Calculated properties

## ZrO$_2$ in the tetragonal P42/nmc phase with 18.8% titanium substitution on the cation sublattice, cell and ions relaxed to zero stress, single Zr$_{26}$Ti$_6$O$_{64}$ SQS cell
r²SCAN results
remark: the same calculation in r2SCAN+rVV10 missed its lab check; the tetragonal cell is distorted, and is tetragonal only on average
energy above the polar orthorhombic phase (Pca2_1): -2.9 meV per formula unit

## gas-phase reaction V(NEtMe)4 + HF → VF(NEtMe)3 + HNEtMe
transition-state theory on ωB97M-V//PBE0-D3(BJ) results
remark: not checked against measurements; the reactants first form a complex; the barrier from the reactants' complex may be much higher
decadic logarithm of the rate per molecule (s⁻¹) at T = 200 °C with 100 Pa of the co-reactant: 5.0
decadic logarithm of the rate per molecule (s⁻¹) at T = 300 °C with 100 Pa of the co-reactant: 4.5
decadic logarithm of the rate per molecule (s⁻¹) at T = 400 °C with 100 Pa of the co-reactant: 4.1

## MoCl5 adsorbed on bare Cu(111), coverage 1.14 per nm², intact
r2SCAN+rVV10 results
length of the shortest adsorbate-to-surface Mo-Cu bond: 2.61 angstrom
length of the shortest adsorbate-to-surface Cl-Cu bond: 2.33 angstrom
largest Δd(Mo-Cl) on adsorption: 0.309 angstrom

## gaseous AlH3(SMe2)⁻, doublet, in loosely held pieces, anion of: (dimethyl sulfide)trihydridoaluminium
ωB97X-D3(BJ) results
zero-point energy E$_{ZP}$: 2.439 eV

## amorphous oxide of In and Zn in the atomic ratio 1:1, Zn atom (bonded to 4 O; 2.69 Å from the defect) at an O vacancy (charge +2; the missing O was bonded to 3 In and 2 Zn; nearest metals In at 2.0 Å, In at 2.4 Å, Zn at 2.5 Å, Zn at 2.7 Å and In at 2.7 Å)
r²SCAN results
remark: not checked against measurements; a learned potential made the glass; without the cell's charged background, about 0.2 eV higher per unit of positive charge; with the core hole its sign may differ
initial-state ΔBE(Zn 1s) vs. the Zn mean in the defect-free film: 0.15 eV
Zn 1s binding energy shift in the initial-state approximation, relative to the same atom without the defect: 0.19 eV

## beta-Ga2O3 (C2/m), N on O's site, threefold (two tetrahedral Ga neighbors) O site, neutral, 1 unpaired electron, 1e20 defects/cm³, averaged over directions
HSE06 (partly with r2SCAN force constants) + T-matrix and Boltzmann transport results
remark: the same calculation in r2SCAN missed its lab check; leaves out scattering by the defect's spin or reorientation; probably a little high, from the phonon mesh
relative decrease in lattice thermal conductivity κ$_L$ at 300 K: 1.6 %
Δ(1/κ) at 300 K: 1.0 m K/kW

## adsorbate-free W(100), one impact of a neutral 8 eV He atom, incident along the normal, on a line that passes 1.27 Å from W at the top and 1.01 Å from W 1.5 Å below the top, slab at 0 K
r2SCAN molecular dynamics results
remark: the error in the total energy is over a tenth of the energy lost; one trajectory, not a mean
kinetic energy of all atoms neither sputtered nor reflected at the end of the run (122 fs): 0.17 eV
ΔPE at the last time step (122 fs): 0.22 eV
energy transferred to the surrounding solid, modelled by damping, over the full 122 fs trajectory: 0.03 eV

## m-HfO$_2$, chromium incorporated on the hafnium sublattice, charge +2, spin 1, about C1 symmetry, nucleus: O with 3 Hf at 2.05 to 2.14 Å, 5.23 Å from the atom with the most spin
HSE06 results
remark: a lower, rearranged state exists
¹⁷O principal hyperfine coupling constant (smallest in magnitude): 0.56 MHz
oxygen-17 hyperfine interaction tensor eigenvalue with the middle absolute value: 0.76 MHz
principal component of A(¹⁷O) with the largest absolute value: -22.4 MHz
core contribution to the ¹⁷O Fermi contact term: 6.43 MHz

## L12 ScPd$_3$ (No. 221)
HSE06 results
remark: not checked against measurements
ρ₀λ product (constant mean free path approximation): 15.0 ×10⁻¹⁶ Ω m²

## gaseous RhH(C2H4)Cp(OH)
ωB97X-D3(BJ) results
net dipole moment: 3.30 D

## Si-terminated TiSi(210) slab with SiBr$_3$CH$_3$ adsorbed (bulk axes b < c < a)
r2SCAN+rVV10//rev-vdW-DF2 results
remark: the same calculation in rev-vdW-DF2 missed its lab check
adsorption energy E$_{ads}$ (negative = bound): -0.77 eV
formation energy referenced to gas-phase CH$_4$, SiH$_4$, HBr and H$_2$: -3.13 eV

## a-InGaZnO (In:Ga:Zn = 2:1:3) with one O atom replaced by F, charge state +1, fluoride ion, bond lengths F–Ga 1.84 Å, F–Zn 2.04 and 2.48 Å
r²SCAN results
remark: a learned potential made the glass
ω$_{max}$ of the defect (harmonic, host fixed): 512 cm-1
Bader charge q$_{Bader}$ of that F: -0.79 e

## gas-phase SbH$_2$⁺ production via e⁻ + SbH$_2$(NH$_2$) → SbH$_2$⁺ + NH$_2$ + 2e⁻
r2SCAN-D4//ωB97X-D3(BJ) results
remark: not checked against measurements
0 K thermochemical limit for the reaction: 11.24 eV

## polar orthorhombic (Pca21) ZrO2 with Ge on 3.12% of the cation sites, stress-free, one quasi-random Zr31GeO64 cell, single domain, axis 1 the long one and 3 along the polarization as counted from fluorite
r2SCAN+rVV10 results
remark: not checked against measurements
piezoelectric coefficient e$_{33}$: -1.74 C/m²
piezoelectric coefficient e$_{31}$: -1.95 C/m²
piezoelectric coefficient e$_{32}$: -1.99 C/m²
piezoelectric coefficient e$_{15}$: -0.31 C/m²
piezoelectric coefficient e$_{24}$: 0.83 C/m²

## Au_3/(2×2)-O/Ru(0001) (θ_O = 0.25 ML, O at hcp sites), most stable configuration found, no reaction with the surface
r2SCAN+rVV10 results
remark: this method missed its lab check; the slab's magnetism may be an artefact
per-atom dissociation energy of the supported cluster into isolated adatoms: 0.15 eV
dissociation energy for loss of one atom as an isolated adatom: 0.31 eV
excess energy per atom relative to the bulk metal: 0.45 eV
cluster binding energy per atom with respect to atoms in vacuum (> 0 if bound): 3.37 eV

## short-circuited Co(0001)/wurtzite Al$_{0.75}$Sc$_{0.25}$N(0001)/Co(0001) capacitor, 8 cation planes thick, ordered alloy with zigzag chains of the rarer cation, hcp Co strained to fit the film, abrupt single-domain model, at the interface that the polarization points away from
r2SCAN+rVV10 results
remark: not checked against measurements; an electrode reconstructed
areal density of N(film)–Co(electrode) contacts: 19.5 per nm²
minimum d(N–Co) across the interface (film N, electrode Co): 2.09 angstrom
average contact length d$_{avg}$ from nitrogen in the film to cobalt in the electrode: 2.13 angstrom
areal density of Al(film)–Co(electrode) contacts: 13.9 per nm²
minimum d(Al–Co) across the interface (film Al, electrode Co): 2.62 angstrom
average contact length d$_{avg}$ from aluminum in the film to cobalt in the electrode: 2.71 angstrom

## clean AlN(11$\bar{2}$0) surface, reaction In (adatom) + Al (top layer) → In (top layer) + Al (adatom) (incorporation of an adatom), 1.07 nm² surface cell
HSE06-D3(BJ)//r2SCAN+rVV10 results
remark: not checked against measurements
reaction energy for incorporation (negative = exothermic): 2.76 eV

## amorphous InGaZnO$_4$ quenched at 270 K/ps, O atom (bonded to 1 In, 1 Ga and 1 Zn; 3.66 Å from the defect) at interstitial H (charge +1; as a hydroxyl; nearest metals Zn at 2.3 Å, In at 2.6 Å, Ga at 2.6 Å, Zn at 2.7 Å and In at 3.0 Å)
r²SCAN results
remark: such values missed their lab check; a learned potential made the glass
¹⁷O QCC (C_Q): 5.35 MHz
η$_Q$: 0.32

## intermediate (INT) along the aqueous-phase pathway for Si–O bond breaking by the OH⁻ anion in the Si(OH)$_3$-OSiH$_3$ cluster model of SiO$_2$, 2 further explicit waters, etchant at 1 mol/L, associative path; at this point: adduct
B3LYP-D4/C-PCM results
d(Si–O) for the bond to the leaving group: 1.775 angstrom

## clean (100) surface of TiN, reaction [C4H9O3P]H* + Hf(NMe2)4 → [C4H9O3P]Hf(NMe2)3* + HNMe2 (Hf(NMe2)4 = tetrakis(dimethylamido)hafnium) at a full inhibitor layer of butylphosphonic acid (bound by BuPO3H2 → PC4H10O3* + ½ H2; 5.6 per nm²), 1.78 nm² supercell
r2SCAN+rVV10 results
remark: not checked against measurements; from a constrained structure, not a true saddle
transition-state energy referenced to the reactants at infinite separation: 5.96 eV

## reaction SiH$_2$F$_2$(a) → SiH$_2$F(a) + F(a) on δ-Ni$_2$Si(100), Ni termination, b < a < c axis convention
r2SCAN+rVV10//rev-vdW-DF2 results
remark: not checked against measurements
ΔE$_{rxn}$ (species adsorbed separately): 0.41 eV

## bare Ta(110), C atom (in C2H5S; bonded to 2 H, C and S) of reacted EtSH (split into C2H5S (on Ta) and H (on Ta)), coverage 0.81 per nm²
r2SCAN+rVV10 results
remark: other products may be lower
d_C-H: 1.09 angstrom
internuclear distance of the carbon-carbon bond: 1.51 angstrom
d_C-S: 1.85 angstrom
z − z(top heavy atom of the adsorbate-free surface): 3.4 angstrom

## tetragonal YAu$_2$ (No. 139), (101)-oriented single crystal, current in the (101) plane at 90° to [010], completely diffuse boundary scattering at the surfaces
r2SCAN + a Boltzmann size-effect model results
remark: not checked against measurements; its bulk resistivity comes from a calculation that missed its lab check
thin-film resistivity at 295 K and 5 nm thickness: 22.3 μΩ cm
thin-film resistivity at 295 K and 10 nm thickness: 16.1 μΩ cm
thin-film resistivity at 295 K and 20 nm thickness: 12.8 μΩ cm

## C on S's site in free-standing monolayer 2H-MoS2
dielectric-dependent range-separated hybrid r2SCAN results
remark: a charge is only barely stable; such values missed their lab check
transition level ε(0/+1) measured from the VBM: 0.07 eV
transition level ε(0/+1) measured down from the CBM: 2.69 eV
defect level ε(+1/0) with respect to the vacuum level: -6.59 eV

## bare RuAl (110) substrate, surface Ru atom (bonded to 6 Al and 4 Ru, and to Br of the adsorbate; 0.1 Å above the adsorbate-free surface's top heavy atom; one of 4 alike) beside intact adsorbed TiBr4, adsorbed at a surface density of 1.00 × 10¹⁴ per cm²
PBEsol ΔSCF on r2SCAN+rVV10 geometries results
remark: its lab check passed, but had no case like this; partly dissociated, with a bond stretched by over 18%; at best metastable, as a reacted form is lower
Ru 3d5/2 chemical shift referenced to the substrate's own Ru 3d5/2 line: -0.02 eV

## dication [CeCl(H2O)7]²⁺ in water, dodecahedral, doublet
ωB97M-V/SMD//B3LYP-D4 with no outer waters results
net atomic charge of cerium from intrinsic atomic orbitals: 1.43 e
Cl ligand charge (IAO): -0.62 e
average H2O ligand charge (IAO): 0.17 e
most positive IAO partial charge among the hydrogen atoms: 0.432 e
integrated spin density on Ce: 1.01

## fluorinated α-Al$_2$O$_3$(0001) (15.3 bridging F/nm²) after adsorption of 1.5 HF/nm², 1.37 nm² surface cell
r2SCAN+rVV10 results
remark: a rebuilt layer, which a real surface needn't reach
vacuum-level shift ΔE$_{vac}$ from the unmodified surface, with the slab-interior potential as reference: -0.71 eV

## amorphous Ga-Zn oxide (Ga:Zn = 5:1), Ga atom (with a share of the trapped electrons; neighbours O at 1.91, 1.91 and 1.92 Å; nearest metal Ga at 2.48 Å; 2.0 Å from the defect) at an O vacancy holding one H (charge -1; as H on metal; the missing O was bonded to 3 Ga; nearest metals Ga at 1.3 Å, Ga at 2.0 Å, Ga at 2.4 Å, Ga at 3.0 Å and Ga at 3.5 Å)
HSE06 on r2SCAN geometries results
remark: such values missed their lab check; a learned potential made the glass; metals trap two of the electrons, and in HSE06 such forms are almost never as stable as charge +1; the sign means little, as η is near 1
C_Q(⁷¹Ga): 28.7 MHz
η$_Q$: 0.94

## hydroxylated bixbyite In$_2$O$_3$(111) (3.4 bridging OH/nm²) after adsorption of 2.3 HCl/nm², removal of one surface atom as H2O(g), 1.78 nm² surface cell
HSE06//r2SCAN+rVV10 results
remark: not checked against measurements; a rebuilt layer, which a real surface needn't reach; an upper bound
E$_{removal}$ (easiest site found, any ligands from the surface): 0.74 eV

## SnH$_3$(NiPr$_2$)⁻(g) → SnH$_3$⁻(g) + NiPr$_2$(g)
ωB97M-V//ωB97X-D3(BJ) results
remark: not checked against measurements; the ion is at best metastable
energy change on dissociation at 0 K: 0.35 eV

## reaction Ni(acac)2(g) + 4 SiH3Cl(g) → NiSi2(s) + 2 SiCl2(g) + 3 C2H2(g) + 4 CO(g) + 10 H2(g), acac: acetylacetonate
rev-vdW-DF2 results
remark: this method missed its lab check, putting depositions too far uphill
ΔE$_{rxn}$ (electronic): 14.56 eV
ΔG$_{rxn}$ (200 °C, each gas at 1 bar): 3.65 eV
ΔG$_{rxn}$ (300 °C, each gas at 1 bar): 1.73 eV
ΔG$_{rxn}$ (400 °C, each gas at 1 bar): -0.21 eV

## the gas-phase reaction Si3H8 → Si2H6 + SiH2
ωB97M-V results
remark: this method missed its lab check on main-group barriers; the saddle lies below the separated products
enthalpy of activation at 298 K for a single step: 169.5 kJ mol⁻¹
single-step activation entropy at 298 K and 1 bar: 2 J/(mol K)